Calculated properties

crystal; space group; functional; optical dielectric constant; ionic permittivity; optical index n; optical anisotropy Δn; normal-incidence reflectance below the band gap; electronic polarizability [Å³ per formula unit]
F5O7V6; P1; r2SCAN+U and HSE06; 4.91; 11.2; 2.22; 0.340; 0.143; 26.1